First-principles data

BHOC(CF₃)(CHC(CF₃)(O))* → BOC(CF₃)(CHC(CF₃)(O))* + H* on Ir(111) | harmonic transition-state theory on RPBE//rev-vdW-DF2 (remark: the barrier may be too low, as DFT didn't follow the whole path) | log10 of the forward rate constant in s⁻¹ at 200 °C 9.9 | log10 of the forward rate constant in s⁻¹ at 300 °C 10.4 | log10 of the forward rate constant in s⁻¹ at 400 °C 10.7 | 300 °C reverse rate constant per site at unit coverages, log10(k/s⁻¹) 5.7
CHCCHCO(a) → CHCCHC(a) + O(a) on the Rh(111) facet | rev-vdW-DF2 | d(C–O) at the transition state for the bond being cleaved 1.93 Å | absolute value of the transition-state imaginary frequency, frozen slab 440 1/cm | total net Bader charge of the adsorbed species in the TS geometry -1.02 e | ZPE correction to the forward barrier -0.05 eV